DFT-PBEsol predicts that Cs2InH5 (space group P4/mmm) (+2% uniaxial strain along [110]) has an atomic volume of 21 Å³ per atom.
PET-OMat-S (machine-learned potential) gives Cr$_2$TaNbC$_4$ (space group Imma) (ordering with Imma symmetry, 46% of pairs unlike) an atomic volume of 10 Å³ per atom.
DFT-PBEsol predicts that In8As7Sb (space group P-4m2) has an atomic volume of 29 Å³ per atom.
r2SCAN+rVV10 predicts that Ti7Co (space group Im-3m) has an atomic volume of 16 Å³ per atom.